Relaxed structures from a DFT study of an adlayer of atomic Si on Ir(100)

They can include metastable forms and reference structures, such as a clean host or a free molecule. Learned potentials proposed many of the starting structures, and made any amorphous part.

A slab (Ir80Si8), relaxed in rev-vdW-DF2 with the first 48 atoms held:
88
Lattice="10.9144 0 0 0 10.9144 0 0 0 25" pbc="T T F"
Ir 0 0 6
Ir 2.729 0 6
Ir 5.457 0 6
Ir 8.186 0 6
Ir 0 2.729 6
Ir 2.729 2.729 6
Ir 5.457 2.729 6
Ir 8.186 2.729 6
Ir 0 5.457 6
Ir 2.729 5.457 6
Ir 5.457 5.457 6
Ir 8.186 5.457 6
Ir 0 8.186 6
Ir 2.729 8.186 6
Ir 5.457 8.186 6
Ir 8.186 8.186 6
Ir 1.364 1.364 7.929
Ir 4.093 1.364 7.929
Ir 6.822 1.364 7.929
Ir 9.55 1.364 7.929
Ir 1.364 4.093 7.929
Ir 4.093 4.093 7.929
Ir 6.822 4.093 7.929
Ir 9.55 4.093 7.929
Ir 1.364 6.822 7.929
Ir 4.093 6.822 7.929
Ir 6.822 6.822 7.929
Ir 9.55 6.822 7.929
Ir 1.364 9.55 7.929
Ir 4.093 9.55 7.929
Ir 6.822 9.55 7.929
Ir 9.55 9.55 7.929
Ir 0 0 9.859
Ir 2.729 0 9.859
Ir 5.457 0 9.859
Ir 8.186 0 9.859
Ir 0 2.729 9.859
Ir 2.729 2.729 9.859
Ir 5.457 2.729 9.859
Ir 8.186 2.729 9.859
Ir 0 5.457 9.859
Ir 2.729 5.457 9.859
Ir 5.457 5.457 9.859
Ir 8.186 5.457 9.859
Ir 0 8.186 9.859
Ir 2.729 8.186 9.859
Ir 5.457 8.186 9.859
Ir 8.186 8.186 9.859
Ir 1.364 1.344 11.781
Ir 6.821 1.344 11.781
Ir 4.093 1.388 11.798
Ir 9.55 1.388 11.798
Ir 1.364 4.068 11.798
Ir 4.093 4.113 11.781
Ir 6.821 4.068 11.798
Ir 9.55 4.113 11.781
Ir 1.365 6.846 11.798
Ir 4.093 6.802 11.781
Ir 6.821 6.846 11.798
Ir 9.55 6.801 11.781
Ir 4.093 9.526 11.798
Ir 9.55 9.526 11.798
Ir 1.364 9.57 11.781
Ir 6.822 9.57 11.781
Ir 2.755 0 13.705
Ir 5.431 0 13.706
Ir 8.212 0 13.705
Ir 10.889 0 13.704
Ir 0 2.729 13.727
Ir 2.729 2.729 13.727
Ir 5.457 2.729 13.728
Ir 8.186 2.729 13.726
Ir 0.025 5.457 13.705
Ir 2.703 5.457 13.703
Ir 5.483 5.457 13.703
Ir 8.161 5.457 13.705
Ir 0 8.187 13.728
Ir 2.729 8.185 13.727
Ir 5.457 8.185 13.727
Ir 8.185 8.187 13.727
Si 1.364 1.383 15.184
Si 6.821 1.384 15.184
Si 4.093 4.074 15.188
Si 9.55 4.072 15.187
Si 4.093 6.84 15.187
Si 9.55 6.841 15.184
Si 1.365 9.53 15.187
Si 6.821 9.53 15.185

A slab (Ir80Si10), relaxed in rev-vdW-DF2 with the first 48 atoms held:
90
Lattice="10.9144 0 0 0 10.9144 0 0 0 25" pbc="T T F"
Ir 0 0 6
Ir 2.729 0 6
Ir 5.457 0 6
Ir 8.186 0 6
Ir 0 2.729 6
Ir 2.729 2.729 6
Ir 5.457 2.729 6
Ir 8.186 2.729 6
Ir 0 5.457 6
Ir 2.729 5.457 6
Ir 5.457 5.457 6
Ir 8.186 5.457 6
Ir 0 8.186 6
Ir 2.729 8.186 6
Ir 5.457 8.186 6
Ir 8.186 8.186 6
Ir 1.364 1.364 7.929
Ir 4.093 1.364 7.929
Ir 6.822 1.364 7.929
Ir 9.55 1.364 7.929
Ir 1.364 4.093 7.929
Ir 4.093 4.093 7.929
Ir 6.822 4.093 7.929
Ir 9.55 4.093 7.929
Ir 1.364 6.822 7.929
Ir 4.093 6.822 7.929
Ir 6.822 6.822 7.929
Ir 9.55 6.822 7.929
Ir 1.364 9.55 7.929
Ir 4.093 9.55 7.929
Ir 6.822 9.55 7.929
Ir 9.55 9.55 7.929
Ir 0 0 9.859
Ir 2.729 0 9.859
Ir 5.457 0 9.859
Ir 8.186 0 9.859
Ir 0 2.729 9.859
Ir 2.729 2.729 9.859
Ir 5.457 2.729 9.859
Ir 8.186 2.729 9.859
Ir 0 5.457 9.859
Ir 2.729 5.457 9.859
Ir 5.457 5.457 9.859
Ir 8.186 5.457 9.859
Ir 0 8.186 9.859
Ir 2.729 8.186 9.859
Ir 5.457 8.186 9.859
Ir 8.186 8.186 9.859
Ir 1.364 1.364 11.742
Ir 6.822 1.364 11.742
Ir 4.093 4.093 11.742
Ir 9.55 4.093 11.742
Ir 1.364 6.822 11.742
Ir 6.822 6.821 11.742
Ir 4.093 9.55 11.742
Ir 9.55 9.55 11.742
Ir 4.093 1.364 11.826
Ir 9.55 1.364 11.826
Ir 1.364 4.093 11.834
Ir 6.821 4.093 11.842
Ir 4.093 6.822 11.826
Ir 9.55 6.822 11.826
Ir 1.364 9.55 11.842
Ir 6.822 9.55 11.833
Ir 2.737 0.009 13.722
Ir 10.906 0.009 13.722
Ir 0.005 2.733 13.744
Ir 2.724 2.733 13.744
Ir 5.449 2.72 13.722
Ir 8.194 2.72 13.722
Ir 0.005 5.453 13.743
Ir 2.724 5.453 13.742
Ir 5.449 5.466 13.723
Ir 8.194 5.466 13.722
Ir 2.737 8.177 13.723
Ir 5.462 8.19 13.743
Ir 8.181 8.19 13.743
Ir 10.906 8.177 13.723
Ir 5.461 10.91 13.742
Ir 8.181 10.91 13.743
Si 1.364 1.305 15.212
Si 6.821 1.422 15.212
Si 4.152 4.093 15.212
Si 9.491 4.093 15.211
Si 6.821 6.763 15.212
Si 1.364 6.881 15.212
Si 4.035 9.55 15.212
Si 9.609 9.55 15.212
Si 1.368 4.093 15.557
Si 6.823 9.552 15.558

A slab (Ir80Si10), relaxed in rev-vdW-DF2 with the first 48 atoms held:
90
Lattice="10.9144 0 0 0 10.9144 0 0 0 25" pbc="T T F"
Ir 0 0 6
Ir 2.729 0 6
Ir 5.457 0 6
Ir 8.186 0 6
Ir 0 2.729 6
Ir 2.729 2.729 6
Ir 5.457 2.729 6
Ir 8.186 2.729 6
Ir 0 5.457 6
Ir 2.729 5.457 6
Ir 5.457 5.457 6
Ir 8.186 5.457 6
Ir 0 8.186 6
Ir 2.729 8.186 6
Ir 5.457 8.186 6
Ir 8.186 8.186 6
Ir 1.364 1.364 7.929
Ir 4.093 1.364 7.929
Ir 6.822 1.364 7.929
Ir 9.55 1.364 7.929
Ir 1.364 4.093 7.929
Ir 4.093 4.093 7.929
Ir 6.822 4.093 7.929
Ir 9.55 4.093 7.929
Ir 1.364 6.822 7.929
Ir 4.093 6.822 7.929
Ir 6.822 6.822 7.929
Ir 9.55 6.822 7.929
Ir 1.364 9.55 7.929
Ir 4.093 9.55 7.929
Ir 6.822 9.55 7.929
Ir 9.55 9.55 7.929
Ir 0 0 9.859
Ir 2.729 0 9.859
Ir 5.457 0 9.859
Ir 8.186 0 9.859
Ir 0 2.729 9.859
Ir 2.729 2.729 9.859
Ir 5.457 2.729 9.859
Ir 8.186 2.729 9.859
Ir 0 5.457 9.859
Ir 2.729 5.457 9.859
Ir 5.457 5.457 9.859
Ir 8.186 5.457 9.859
Ir 0 8.186 9.859
Ir 2.729 8.186 9.859
Ir 5.457 8.186 9.859
Ir 8.186 8.186 9.859
Ir 1.365 1.364 11.743
Ir 6.82 1.363 11.749
Ir 4.093 4.091 11.743
Ir 9.55 4.093 11.738
Ir 1.364 6.822 11.738
Ir 6.821 6.823 11.743
Ir 4.094 9.551 11.749
Ir 9.549 9.55 11.743
Ir 4.092 1.365 11.832
Ir 9.555 1.367 11.833
Ir 1.361 4.096 11.83
Ir 6.825 4.098 11.833
Ir 4.09 6.817 11.833
Ir 9.553 6.819 11.83
Ir 1.359 9.547 11.833
Ir 6.822 9.549 11.832
Ir 0 0 13.722
Ir 2.737 0.006 13.741
Ir 0.004 2.733 13.719
Ir 2.736 2.721 13.74
Ir 5.451 2.72 13.741
Ir 8.187 2.73 13.72
Ir 0 5.457 13.714
Ir 2.724 5.453 13.719
Ir 5.457 5.457 13.722
Ir 8.19 5.461 13.719
Ir 2.727 8.184 13.72
Ir 5.463 8.194 13.741
Ir 8.178 8.193 13.74
Ir 10.91 8.181 13.719
Ir 8.177 10.909 13.741
Ir 5.457 0 13.793
Si 1.3 1.369 15.211
Si 9.557 4.1 15.162
Si 4.088 4.157 15.211
Si 1.357 6.814 15.162
Si 6.826 6.757 15.211
Si 9.614 9.545 15.211
Si 6.897 1.439 15.276
Si 4.018 9.475 15.276
Si 4.068 1.388 15.567
Si 6.846 9.526 15.567

A slab (Ir80Si10), relaxed in rev-vdW-DF2 with the first 48 atoms held:
90
Lattice="10.9144 0 0 0 10.9144 0 0 0 25" pbc="T T F"
Ir 0 0 6
Ir 2.729 0 6
Ir 5.457 0 6
Ir 8.186 0 6
Ir 0 2.729 6
Ir 2.729 2.729 6
Ir 5.457 2.729 6
Ir 8.186 2.729 6
Ir 0 5.457 6
Ir 2.729 5.457 6
Ir 5.457 5.457 6
Ir 8.186 5.457 6
Ir 0 8.186 6
Ir 2.729 8.186 6
Ir 5.457 8.186 6
Ir 8.186 8.186 6
Ir 1.364 1.364 7.929
Ir 4.093 1.364 7.929
Ir 6.822 1.364 7.929
Ir 9.55 1.364 7.929
Ir 1.364 4.093 7.929
Ir 4.093 4.093 7.929
Ir 6.822 4.093 7.929
Ir 9.55 4.093 7.929
Ir 1.364 6.822 7.929
Ir 4.093 6.822 7.929
Ir 6.822 6.822 7.929
Ir 9.55 6.822 7.929
Ir 1.364 9.55 7.929
Ir 4.093 9.55 7.929
Ir 6.822 9.55 7.929
Ir 9.55 9.55 7.929
Ir 0 0 9.859
Ir 2.729 0 9.859
Ir 5.457 0 9.859
Ir 8.186 0 9.859
Ir 0 2.729 9.859
Ir 2.729 2.729 9.859
Ir 5.457 2.729 9.859
Ir 8.186 2.729 9.859
Ir 0 5.457 9.859
Ir 2.729 5.457 9.859
Ir 5.457 5.457 9.859
Ir 8.186 5.457 9.859
Ir 0 8.186 9.859
Ir 2.729 8.186 9.859
Ir 5.457 8.186 9.859
Ir 8.186 8.186 9.859
Ir 1.364 1.364 11.739
Ir 6.822 1.365 11.747
Ir 4.094 4.093 11.745
Ir 9.55 4.093 11.745
Ir 1.364 6.822 11.739
Ir 6.822 6.822 11.747
Ir 4.093 9.55 11.744
Ir 9.55 9.55 11.745
Ir 4.087 1.365 11.824
Ir 9.557 1.365 11.823
Ir 1.364 4.093 11.837
Ir 6.821 4.092 11.838
Ir 4.087 6.822 11.824
Ir 9.557 6.822 11.823
Ir 6.821 9.55 11.837
Ir 1.364 9.55 11.837
Ir 2.733 0.005 13.719
Ir 10.91 0.005 13.718
Ir 2.733 2.724 13.719
Ir 10.91 2.724 13.719
Ir 2.733 5.462 13.719
Ir 5.458 5.454 13.746
Ir 8.185 5.455 13.745
Ir 10.91 5.462 13.719
Ir 2.733 8.181 13.719
Ir 10.91 8.181 13.719
Ir 5.457 10.911 13.745
Ir 8.186 10.911 13.746
Ir 5.458 2.732 13.752
Ir 8.185 2.731 13.751
Ir 5.458 8.189 13.751
Ir 8.185 8.189 13.751
Si 1.364 1.364 15.162
Si 4.018 4.094 15.215
Si 9.624 4.093 15.214
Si 1.364 6.822 15.162
Si 4.018 9.551 15.216
Si 9.625 9.551 15.215
Si 6.821 1.359 15.254
Si 6.821 6.82 15.255
Si 6.825 4.097 15.57
Si 6.823 9.553 15.572

A slab (Ir80Si10), relaxed in rev-vdW-DF2 with the first 48 atoms held:
90
Lattice="10.9144 0 0 0 10.9144 0 0 0 25" pbc="T T F"
Ir 0 0 6
Ir 2.729 0 6
Ir 5.457 0 6
Ir 8.186 0 6
Ir 0 2.729 6
Ir 2.729 2.729 6
Ir 5.457 2.729 6
Ir 8.186 2.729 6
Ir 0 5.457 6
Ir 2.729 5.457 6
Ir 5.457 5.457 6
Ir 8.186 5.457 6
Ir 0 8.186 6
Ir 2.729 8.186 6
Ir 5.457 8.186 6
Ir 8.186 8.186 6
Ir 1.364 1.364 7.929
Ir 4.093 1.364 7.929
Ir 6.822 1.364 7.929
Ir 9.55 1.364 7.929
Ir 1.364 4.093 7.929
Ir 4.093 4.093 7.929
Ir 6.822 4.093 7.929
Ir 9.55 4.093 7.929
Ir 1.364 6.822 7.929
Ir 4.093 6.822 7.929
Ir 6.822 6.822 7.929
Ir 9.55 6.822 7.929
Ir 1.364 9.55 7.929
Ir 4.093 9.55 7.929
Ir 6.822 9.55 7.929
Ir 9.55 9.55 7.929
Ir 0 0 9.859
Ir 2.729 0 9.859
Ir 5.457 0 9.859
Ir 8.186 0 9.859
Ir 0 2.729 9.859
Ir 2.729 2.729 9.859
Ir 5.457 2.729 9.859
Ir 8.186 2.729 9.859
Ir 0 5.457 9.859
Ir 2.729 5.457 9.859
Ir 5.457 5.457 9.859
Ir 8.186 5.457 9.859
Ir 0 8.186 9.859
Ir 2.729 8.186 9.859
Ir 5.457 8.186 9.859
Ir 8.186 8.186 9.859
Ir 4.093 1.365 11.748
Ir 4.093 6.825 11.739
Ir 9.55 6.817 11.741
Ir 1.383 1.362 11.815
Ir 6.804 1.362 11.816
Ir 9.55 1.371 11.76
Ir 1.352 4.08 11.771
Ir 4.093 4.102 11.826
Ir 6.834 4.08 11.771
Ir 9.549 4.114 11.801
Ir 1.372 6.828 11.828
Ir 6.814 6.828 11.829
Ir 4.093 9.539 11.819
Ir 9.55 9.519 11.801
Ir 1.354 9.564 11.763
Ir 6.832 9.564 11.763
Ir 2.726 0.006 13.748
Ir 5.46 0.007 13.746
Ir 8.204 0.008 13.676
Ir 10.896 0.008 13.676
Ir 8.193 2.72 13.738
Ir 10.906 2.72 13.733
Ir 8.192 5.444 13.747
Ir 10.908 5.444 13.745
Ir 2.727 5.459 13.717
Ir 5.458 5.459 13.717
Ir 2.729 8.196 13.725
Ir 5.456 8.196 13.725
Ir 8.191 8.182 13.719
Ir 10.91 8.182 13.719
Ir 2.72 2.726 13.76
Ir 5.465 2.727 13.757
Si 4.093 6.834 15.155
Si 9.55 6.875 15.217
Si 1.338 9.505 15.198
Si 6.848 9.505 15.198
Si 4.095 1.36 15.263
Si 1.446 4.179 15.294
Si 6.738 4.179 15.292
Si 1.166 1.305 15.431
Si 7.019 1.302 15.433
Si 9.555 3.99 15.437

A slab (Ir80Si12), relaxed in rev-vdW-DF2 with the first 48 atoms held:
92
Lattice="10.9144 0 0 0 10.9144 0 0 0 25" pbc="T T F"
Ir 0 0 6
Ir 2.729 0 6
Ir 5.457 0 6
Ir 8.186 0 6
Ir 0 2.729 6
Ir 2.729 2.729 6
Ir 5.457 2.729 6
Ir 8.186 2.729 6
Ir 0 5.457 6
Ir 2.729 5.457 6
Ir 5.457 5.457 6
Ir 8.186 5.457 6
Ir 0 8.186 6
Ir 2.729 8.186 6
Ir 5.457 8.186 6
Ir 8.186 8.186 6
Ir 1.364 1.364 7.929
Ir 4.093 1.364 7.929
Ir 6.822 1.364 7.929
Ir 9.55 1.364 7.929
Ir 1.364 4.093 7.929
Ir 4.093 4.093 7.929
Ir 6.822 4.093 7.929
Ir 9.55 4.093 7.929
Ir 1.364 6.822 7.929
Ir 4.093 6.822 7.929
Ir 6.822 6.822 7.929
Ir 9.55 6.822 7.929
Ir 1.364 9.55 7.929
Ir 4.093 9.55 7.929
Ir 6.822 9.55 7.929
Ir 9.55 9.55 7.929
Ir 0 0 9.859
Ir 2.729 0 9.859
Ir 5.457 0 9.859
Ir 8.186 0 9.859
Ir 0 2.729 9.859
Ir 2.729 2.729 9.859
Ir 5.457 2.729 9.859
Ir 8.186 2.729 9.859
Ir 0 5.457 9.859
Ir 2.729 5.457 9.859
Ir 5.457 5.457 9.859
Ir 8.186 5.457 9.859
Ir 0 8.186 9.859
Ir 2.729 8.186 9.859
Ir 5.457 8.186 9.859
Ir 8.186 8.186 9.859
Ir 6.829 1.366 11.736
Ir 1.371 6.82 11.736
Ir 4.081 9.544 11.733
Ir 9.538 9.556 11.733
Ir 1.377 1.385 11.753
Ir 4.088 1.355 11.824
Ir 9.518 1.383 11.808
Ir 1.391 4.112 11.822
Ir 4.08 4.089 11.765
Ir 6.848 4.074 11.822
Ir 9.537 4.097 11.765
Ir 4.061 6.802 11.808
Ir 6.834 6.801 11.753
Ir 9.546 6.83 11.825
Ir 1.375 9.545 11.81
Ir 6.833 9.555 11.81
Ir 10.891 0.028 13.644
Ir 5.434 8.158 13.643
Ir 8.175 0.042 13.73
Ir 5.519 2.698 13.693
Ir 0.008 2.753 13.668
Ir 5.465 5.433 13.668
Ir 0.062 5.488 13.693
Ir 2.718 8.143 13.73
Ir 8.163 8.202 13.749
Ir 10.907 8.218 13.703
Ir 2.706 10.898 13.749
Ir 5.45 10.883 13.703
Ir 2.752 2.748 13.808
Ir 8.209 5.438 13.809
Ir 8.246 2.728 14.347
Ir 2.789 5.457 14.348
Si 9.526 9.531 15.208
Si 4.069 9.569 15.208
Si 6.662 1.168 15.32
Si 1.382 1.282 15.288
Si 6.839 6.904 15.288
Si 1.205 7.018 15.319
Si 4.287 3.866 15.388
Si 9.743 4.32 15.388
Si 1.259 3.921 15.523
Si 6.717 4.265 15.522
Si 9.734 1.128 15.576
Si 4.278 7.059 15.576

A slab (Ir80Si12), relaxed in rev-vdW-DF2 with the first 48 atoms held:
92
Lattice="10.9144 0 0 0 10.9144 0 0 0 25" pbc="T T F"
Ir 0 0 6
Ir 2.729 0 6
Ir 5.457 0 6
Ir 8.186 0 6
Ir 0 2.729 6
Ir 2.729 2.729 6
Ir 5.457 2.729 6
Ir 8.186 2.729 6
Ir 0 5.457 6
Ir 2.729 5.457 6
Ir 5.457 5.457 6
Ir 8.186 5.457 6
Ir 0 8.186 6
Ir 2.729 8.186 6
Ir 5.457 8.186 6
Ir 8.186 8.186 6
Ir 1.364 1.364 7.929
Ir 4.093 1.364 7.929
Ir 6.822 1.364 7.929
Ir 9.55 1.364 7.929
Ir 1.364 4.093 7.929
Ir 4.093 4.093 7.929
Ir 6.822 4.093 7.929
Ir 9.55 4.093 7.929
Ir 1.364 6.822 7.929
Ir 4.093 6.822 7.929
Ir 6.822 6.822 7.929
Ir 9.55 6.822 7.929
Ir 1.364 9.55 7.929
Ir 4.093 9.55 7.929
Ir 6.822 9.55 7.929
Ir 9.55 9.55 7.929
Ir 0 0 9.859
Ir 2.729 0 9.859
Ir 5.457 0 9.859
Ir 8.186 0 9.859
Ir 0 2.729 9.859
Ir 2.729 2.729 9.859
Ir 5.457 2.729 9.859
Ir 8.186 2.729 9.859
Ir 0 5.457 9.859
Ir 2.729 5.457 9.859
Ir 5.457 5.457 9.859
Ir 8.186 5.457 9.859
Ir 0 8.186 9.859
Ir 2.729 8.186 9.859
Ir 5.457 8.186 9.859
Ir 8.186 8.186 9.859
Ir 1.365 1.369 11.728
Ir 6.818 1.359 11.747
Ir 4.097 4.088 11.746
Ir 9.554 4.094 11.728
Ir 1.359 6.826 11.746
Ir 9.545 9.546 11.747
Ir 4.092 1.366 11.819
Ir 9.547 1.362 11.815
Ir 1.362 4.09 11.821
Ir 6.825 4.088 11.826
Ir 4.098 6.827 11.82
Ir 6.82 6.83 11.756
Ir 9.551 6.821 11.819
Ir 4.101 9.549 11.755
Ir 6.819 9.547 11.833
Ir 1.359 9.554 11.826
Ir 0.013 0.019 13.695
Ir 2.729 0.017 13.699
Ir 0.004 2.732 13.723
Ir 2.713 2.744 13.745
Ir 5.443 2.732 13.737
Ir 8.205 2.741 13.695
Ir 0.016 5.442 13.744
Ir 2.736 5.464 13.741
Ir 5.455 5.452 13.715
Ir 8.203 5.458 13.7
Ir 0.004 8.172 13.738
Ir 2.723 8.184 13.715
Ir 8.203 0.017 13.788
Ir 8.182 8.173 13.791
Ir 5.445 10.91 13.79
Ir 5.401 8.13 13.888
Si 1.349 1.309 15.217
Si 6.848 1.478 15.189
Si 9.495 4.077 15.217
Si 9.665 9.577 15.188
Si 4.145 4.043 15.283
Si 6.92 6.658 15.311
Si 1.314 6.872 15.283
Si 6.746 9.475 15.274
Si 3.93 9.65 15.312
Si 1.338 4.067 15.559
Si 4.023 6.756 15.592
Si 8.085 10.811 16.616

A slab (Ir80Si12), relaxed in rev-vdW-DF2 with the first 48 atoms held:
92
Lattice="10.9144 0 0 0 10.9144 0 0 0 25" pbc="T T F"
Ir 0 0 6
Ir 2.729 0 6
Ir 5.457 0 6
Ir 8.186 0 6
Ir 0 2.729 6
Ir 2.729 2.729 6
Ir 5.457 2.729 6
Ir 8.186 2.729 6
Ir 0 5.457 6
Ir 2.729 5.457 6
Ir 5.457 5.457 6
Ir 8.186 5.457 6
Ir 0 8.186 6
Ir 2.729 8.186 6
Ir 5.457 8.186 6
Ir 8.186 8.186 6
Ir 1.364 1.364 7.929
Ir 4.093 1.364 7.929
Ir 6.822 1.364 7.929
Ir 9.55 1.364 7.929
Ir 1.364 4.093 7.929
Ir 4.093 4.093 7.929
Ir 6.822 4.093 7.929
Ir 9.55 4.093 7.929
Ir 1.364 6.822 7.929
Ir 4.093 6.822 7.929
Ir 6.822 6.822 7.929
Ir 9.55 6.822 7.929
Ir 1.364 9.55 7.929
Ir 4.093 9.55 7.929
Ir 6.822 9.55 7.929
Ir 9.55 9.55 7.929
Ir 0 0 9.859
Ir 2.729 0 9.859
Ir 5.457 0 9.859
Ir 8.186 0 9.859
Ir 0 2.729 9.859
Ir 2.729 2.729 9.859
Ir 5.457 2.729 9.859
Ir 8.186 2.729 9.859
Ir 0 5.457 9.859
Ir 2.729 5.457 9.859
Ir 5.457 5.457 9.859
Ir 8.186 5.457 9.859
Ir 0 8.186 9.859
Ir 2.729 8.186 9.859
Ir 5.457 8.186 9.859
Ir 8.186 8.186 9.859
Ir 1.367 1.358 11.734
Ir 6.839 1.363 11.746
Ir 4.091 4.11 11.746
Ir 9.539 4.106 11.749
Ir 6.835 6.81 11.749
Ir 4.087 9.552 11.734
Ir 4.08 1.351 11.814
Ir 9.548 1.352 11.827
Ir 1.379 4.105 11.816
Ir 6.844 4.115 11.801
Ir 1.366 6.806 11.751
Ir 4.081 6.82 11.827
Ir 9.527 6.798 11.837
Ir 1.372 9.558 11.806
Ir 6.834 9.565 11.816
Ir 9.535 9.552 11.751
Ir 5.479 2.75 13.628
Ir 10.897 8.168 13.65
Ir 5.456 0.012 13.72
Ir 0.017 2.719 13.665
Ir 2.74 2.727 13.72
Ir 8.198 2.765 13.723
Ir 5.494 5.469 13.723
Ir 5.448 8.203 13.665
Ir 2.719 10.905 13.715
Ir 10.883 5.431 13.752
Ir 2.717 8.186 13.785
Ir 8.16 8.155 13.752
Ir 0.001 10.903 13.785
Ir 8.19 0.032 13.857
Ir 2.761 5.462 13.857
Ir 8.177 5.448 14.38
Si 1.442 1.359 15.219
Si 1.302 6.822 15.249
Si 9.551 9.487 15.249
Si 4.087 9.628 15.219
Si 6.716 1.351 15.281
Si 4.079 3.988 15.281
Si 9.769 3.929 15.382
Si 6.658 7.04 15.382
Si 9.614 1.391 15.538
Si 4.12 6.885 15.538
Si 6.611 3.882 15.559
Si 9.718 6.989 15.608

A slab (Ir80Si12), relaxed in rev-vdW-DF2 with the first 48 atoms held:
92
Lattice="10.9144 0 0 0 10.9144 0 0 0 25" pbc="T T F"
Ir 0 0 6
Ir 2.729 0 6
Ir 5.457 0 6
Ir 8.186 0 6
Ir 0 2.729 6
Ir 2.729 2.729 6
Ir 5.457 2.729 6
Ir 8.186 2.729 6
Ir 0 5.457 6
Ir 2.729 5.457 6
Ir 5.457 5.457 6
Ir 8.186 5.457 6
Ir 0 8.186 6
Ir 2.729 8.186 6
Ir 5.457 8.186 6
Ir 8.186 8.186 6
Ir 1.364 1.364 7.929
Ir 4.093 1.364 7.929
Ir 6.822 1.364 7.929
Ir 9.55 1.364 7.929
Ir 1.364 4.093 7.929
Ir 4.093 4.093 7.929
Ir 6.822 4.093 7.929
Ir 9.55 4.093 7.929
Ir 1.364 6.822 7.929
Ir 4.093 6.822 7.929
Ir 6.822 6.822 7.929
Ir 9.55 6.822 7.929
Ir 1.364 9.55 7.929
Ir 4.093 9.55 7.929
Ir 6.822 9.55 7.929
Ir 9.55 9.55 7.929
Ir 0 0 9.859
Ir 2.729 0 9.859
Ir 5.457 0 9.859
Ir 8.186 0 9.859
Ir 0 2.729 9.859
Ir 2.729 2.729 9.859
Ir 5.457 2.729 9.859
Ir 8.186 2.729 9.859
Ir 0 5.457 9.859
Ir 2.729 5.457 9.859
Ir 5.457 5.457 9.859
Ir 8.186 5.457 9.859
Ir 0 8.186 9.859
Ir 2.729 8.186 9.859
Ir 5.457 8.186 9.859
Ir 8.186 8.186 9.859
Ir 1.363 1.366 11.739
Ir 6.823 1.363 11.739
Ir 4.091 4.094 11.739
Ir 9.552 4.092 11.739
Ir 1.366 6.82 11.739
Ir 6.82 6.823 11.739
Ir 4.094 9.549 11.739
Ir 9.549 9.552 11.739
Ir 4.093 1.364 11.828
Ir 9.55 1.364 11.824
Ir 1.365 4.093 11.824
Ir 6.822 4.093 11.828
Ir 4.093 6.821 11.824
Ir 9.55 6.822 11.828
Ir 1.364 9.55 11.828
Ir 6.822 9.55 11.824
Ir 2.729 0 13.722
Ir 10.904 0.011 13.738
Ir 2.718 2.739 13.738
Ir 5.457 2.729 13.721
Ir 8.197 2.718 13.738
Ir 0.011 5.447 13.738
Ir 5.447 5.468 13.738
Ir 8.186 5.457 13.722
Ir 0 8.186 13.721
Ir 2.739 8.175 13.738
Ir 8.175 8.197 13.738
Ir 5.468 10.904 13.738
Ir 8.186 0 13.764
Ir 0 2.729 13.761
Ir 2.729 5.457 13.765
Ir 5.457 8.186 13.761
Si 1.426 1.303 15.267
Si 6.76 1.426 15.267
Si 4.155 4.031 15.267
Si 9.489 4.154 15.267
Si 6.883 6.76 15.267
Si 1.302 6.884 15.267
Si 9.612 9.488 15.267
Si 4.032 9.611 15.267
Si 9.551 1.364 15.575
Si 1.363 4.092 15.575
Si 4.094 6.822 15.575
Si 6.821 9.55 15.575

A slab (Ir80Si16), relaxed in rev-vdW-DF2 with the first 48 atoms held:
96
Lattice="10.9144 0 0 0 10.9144 0 0 0 25" pbc="T T F"
Ir 0 0 6
Ir 2.729 0 6
Ir 5.457 0 6
Ir 8.186 0 6
Ir 0 2.729 6
Ir 2.729 2.729 6
Ir 5.457 2.729 6
Ir 8.186 2.729 6
Ir 0 5.457 6
Ir 2.729 5.457 6
Ir 5.457 5.457 6
Ir 8.186 5.457 6
Ir 0 8.186 6
Ir 2.729 8.186 6
Ir 5.457 8.186 6
Ir 8.186 8.186 6
Ir 1.364 1.364 7.929
Ir 4.093 1.364 7.929
Ir 6.822 1.364 7.929
Ir 9.55 1.364 7.929
Ir 1.364 4.093 7.929
Ir 4.093 4.093 7.929
Ir 6.822 4.093 7.929
Ir 9.55 4.093 7.929
Ir 1.364 6.822 7.929
Ir 4.093 6.822 7.929
Ir 6.822 6.822 7.929
Ir 9.55 6.822 7.929
Ir 1.364 9.55 7.929
Ir 4.093 9.55 7.929
Ir 6.822 9.55 7.929
Ir 9.55 9.55 7.929
Ir 0 0 9.859
Ir 2.729 0 9.859
Ir 5.457 0 9.859
Ir 8.186 0 9.859
Ir 0 2.729 9.859
Ir 2.729 2.729 9.859
Ir 5.457 2.729 9.859
Ir 8.186 2.729 9.859
Ir 0 5.457 9.859
Ir 2.729 5.457 9.859
Ir 5.457 5.457 9.859
Ir 8.186 5.457 9.859
Ir 0 8.186 9.859
Ir 2.729 8.186 9.859
Ir 5.457 8.186 9.859
Ir 8.186 8.186 9.859
Ir 1.385 1.337 11.767
Ir 4.063 1.341 11.791
Ir 6.843 1.337 11.767
Ir 9.52 1.34 11.792
Ir 1.375 4.09 11.781
Ir 4.066 4.13 11.783
Ir 6.833 4.09 11.782
Ir 9.524 4.129 11.783
Ir 1.394 6.798 11.791
Ir 4.072 6.795 11.767
Ir 6.851 6.798 11.792
Ir 9.529 6.794 11.767
Ir 4.082 9.547 11.781
Ir 9.539 9.547 11.782
Ir 1.391 9.587 11.783
Ir 6.848 9.586 11.782
Ir 5.434 2.727 13.571
Ir 10.891 2.726 13.573
Ir 0.023 8.183 13.571
Ir 5.481 8.184 13.574
Ir 5.408 0.018 13.748
Ir 10.865 0.017 13.748
Ir 0.049 5.474 13.748
Ir 5.507 5.474 13.748
Ir 2.692 2.748 13.767
Ir 8.148 2.749 13.767
Ir 2.766 8.205 13.767
Ir 8.224 8.206 13.767
Ir 2.635 0.059 14.152
Ir 8.093 0.06 14.161
Ir 2.822 5.516 14.155
Ir 8.279 5.518 14.157
Si 1.152 1.519 15.333
Si 6.607 1.522 15.333
Si 4.181 3.838 15.307
Si 9.638 3.84 15.306
Si 1.327 4.216 15.342
Si 6.783 4.218 15.344
Si 4.306 6.977 15.332
Si 9.764 6.978 15.334
Si 1.277 9.295 15.308
Si 6.734 9.298 15.306
Si 4.129 9.674 15.341
Si 9.59 9.674 15.344
Si 0.255 3.041 17.11
Si 5.713 3.041 17.113
Si 5.202 8.499 17.109
Si 10.66 8.498 17.114
